Computed values

gaseous Mg(iPr-amd)2 (name: bis(N,N'-diisopropylacetamidinato)magnesium) was studied in G0W0@ωB97X-D3(BJ)//ωB97X-D3(BJ) (remark: not checked against measurements), where its vertical ionization energy from occupied level 8 (counted from the HOMO, degenerate levels as one) equals 12.2 eV, its vertical ionization energy from occupied level 9 (counted from the HOMO, degenerate levels as one) equals 12.6 eV, its vertical ionization energy from occupied level 10 (counted from the HOMO, degenerate levels as one) equals 13.3 eV, its vertical ionization energy from occupied level 11 (counted from the HOMO, degenerate levels as one) equals 13.5 eV, its vertical ionization energy from occupied level 12 (counted from the HOMO, degenerate levels as one) equals 13.8 eV and its vertical ionization energy from occupied level 13 (counted from the HOMO, degenerate levels as one) equals 14.1 eV. gaseous Te(tBu)F (name: (tert-butyl)fluorotellurium) was studied in G0W0@ωB97X-D3(BJ)//ωB97X-D3(BJ) (remark: not checked against measurements), where its vertical ionization energy from occupied level 8 (counted from the HOMO, degenerate levels as one) equals 14.5 eV, its vertical ionization energy from occupied level 9 (counted from the HOMO, degenerate levels as one) equals 14.5 eV, its vertical ionization energy from occupied level 10 (counted from the HOMO, degenerate levels as one) equals 15.5 eV, its vertical ionization energy from occupied level 11 (counted from the HOMO, degenerate levels as one) equals 15.6 eV, its vertical ionization energy from occupied level 12 (counted from the HOMO, degenerate levels as one) equals 16.0 eV and its vertical ionization energy from occupied level 13 (counted from the HOMO, degenerate levels as one) equals 18.0 eV. gaseous InF3(py) (name: trifluoro(pyridine)indium) was studied in G0W0@ωB97X-D3(BJ)//ωB97X-D3(BJ) (remark: not checked against measurements), where its vertical ionization energy from occupied level 8 (counted from the HOMO, degenerate levels as one) equals 14.5 eV, its vertical ionization energy from occupied level 9 (counted from the HOMO, degenerate levels as one) equals 15.0 eV, its vertical ionization energy from occupied level 10 (counted from the HOMO, degenerate levels as one) equals 15.4 eV, its vertical ionization energy from occupied level 11 (counted from the HOMO, degenerate levels as one) equals 16.3 eV, its vertical ionization energy from occupied level 12 (counted from the HOMO, degenerate levels as one) equals 16.4 eV and its vertical ionization energy from occupied level 13 (counted from the HOMO, degenerate levels as one) equals 17.5 eV. gaseous InF2Br (name: bromodifluoroindium) was studied in G0W0@ωB97X-D3(BJ)//ωB97X-D3(BJ) (remark: not checked against measurements), where its vertical ionization energy from occupied level 8 (counted from the HOMO, degenerate levels as one) equals 26.6 eV, its vertical ionization energy from occupied level 9 (counted from the HOMO, degenerate levels as one) equals 26.7 eV, its vertical ionization energy from occupied level 10 (counted from the HOMO, degenerate levels as one) equals 26.9 eV and its vertical ionization energy from occupied level 11 (counted from the HOMO, degenerate levels as one) equals 35.4 eV. gaseous TeCl(OtBu) (name: (tert-butoxo)chlorotellurium) was studied in G0W0@ωB97X-D3(BJ)//ωB97X-D3(BJ) (remark: not checked against measurements), where its vertical ionization energy from occupied level 8 (counted from the HOMO, degenerate levels as one) equals 13.2 eV, its vertical ionization energy from occupied level 9 (counted from the HOMO, degenerate levels as one) equals 13.6 eV, its vertical ionization energy from occupied level 10 (counted from the HOMO, degenerate levels as one) equals 14.4 eV, its vertical ionization energy from occupied level 11 (counted from the HOMO, degenerate levels as one) equals 15.7 eV, its vertical ionization energy from occupied level 12 (counted from the HOMO, degenerate levels as one) equals 16.1 eV and its vertical ionization energy from occupied level 13 (counted from the HOMO, degenerate levels as one) equals 18.0 eV. Within G0W0@ωB97X-D3(BJ)//ωB97X-D3(BJ), gaseous ZnCl2(NCMe) (name: (acetonitrile)dichlorozinc) (remark: not checked against measurements) is found to have a vertical ionization energy from occupied level 8 (counted from the HOMO, degenerate levels as one) of 17.5 eV, a vertical ionization energy from occupied level 9 (counted from the HOMO, degenerate levels as one) of 17.9 eV, a vertical ionization energy from occupied level 10 (counted from the HOMO, degenerate levels as one) of 19.1 eV, a vertical ionization energy from occupied level 11 (counted from the HOMO, degenerate levels as one) of 23.4 eV, a vertical ionization energy from occupied level 12 (counted from the HOMO, degenerate levels as one) of 23.8 eV and a vertical ionization energy from occupied level 13 (counted from the HOMO, degenerate levels as one) of 26.5 eV. Within G0W0@ωB97X-D3(BJ)//ωB97X-D3(BJ), gaseous PbBr2 (name: lead dibromide) (remark: not checked against measurements) is found to have a vertical ionization energy from occupied level 8 (counted from the HOMO, degenerate levels as one) of 23.4 eV. gaseous SnH3(SiMe3) (name: trihydrido(trimethylsilyl)tin) was studied in G0W0@ωB97X-D3(BJ)//ωB97X-D3(BJ) (remark: not checked against measurements), where its vertical ionization energy from occupied level 8 (counted from the HOMO, degenerate levels as one) equals 16.9 eV, its vertical ionization energy from occupied level 9 (counted from the HOMO, degenerate levels as one) equals 22.2 eV and its vertical ionization energy from occupied level 10 (counted from the HOMO, degenerate levels as one) equals 23.1 eV. Within G0W0@ωB97X-D3(BJ)//ωB97X-D3(BJ), gaseous InMe2(SH) (name: dimethyl(sulfanyl)indium) (remark: not checked against measurements) is found to have a vertical ionization energy from occupied level 8 (counted from the HOMO, degenerate levels as one) of 21.8 eV, a vertical ionization energy from occupied level 9 (counted from the HOMO, degenerate levels as one) of 24.3 eV and a vertical ionization energy from occupied level 10 (counted from the HOMO, degenerate levels as one) of 24.4 eV. gaseous InCl2(OH) (name: dichloro(hydroxo)indium) was studied in G0W0@ωB97X-D3(BJ)//ωB97X-D3(BJ) (remark: not checked against measurements), where its vertical ionization energy from occupied level 8 (counted from the HOMO, degenerate levels as one) equals 16.8 eV, its vertical ionization energy from occupied level 9 (counted from the HOMO, degenerate levels as one) equals 24.6 eV, its vertical ionization energy from occupied level 10 (counted from the HOMO, degenerate levels as one) equals 26.2 eV, its vertical ionization energy from occupied level 11 (counted from the HOMO, degenerate levels as one) equals 26.5 eV and its vertical ionization energy from occupied level 12 (counted from the HOMO, degenerate levels as one) equals 30.8 eV. gaseous AlCl2(hfac) (name: dichloro(hexafluoroacetylacetonato)aluminium) was studied in G0W0@ωB97X-D3(BJ)//ωB97X-D3(BJ) (remark: not checked against measurements), where its vertical ionization energy from occupied level 8 (counted from the HOMO, degenerate levels as one) equals 14.6 eV, its vertical ionization energy from occupied level 9 (counted from the HOMO, degenerate levels as one) equals 15.8 eV, its vertical ionization energy from occupied level 10 (counted from the HOMO, degenerate levels as one) equals 16.0 eV, its vertical ionization energy from occupied level 11 (counted from the HOMO, degenerate levels as one) equals 16.1 eV, its vertical ionization energy from occupied level 12 (counted from the HOMO, degenerate levels as one) equals 16.4 eV and its vertical ionization energy from occupied level 13 (counted from the HOMO, degenerate levels as one) equals 16.8 eV. Within G0W0@ωB97X-D3(BJ)//ωB97X-D3(BJ), gaseous In(NHMe)3 (name: tris(methylamido)indium) (remark: not checked against measurements) is found to have a vertical ionization energy from occupied level 8 (counted from the HOMO, degenerate levels as one) of 15.8 eV, a vertical ionization energy from occupied level 9 (counted from the HOMO, degenerate levels as one) of 21.1 eV, a vertical ionization energy from occupied level 10 (counted from the HOMO, degenerate levels as one) of 23.8 eV and a vertical ionization energy from occupied level 11 (counted from the HOMO, degenerate levels as one) of 26.5 eV.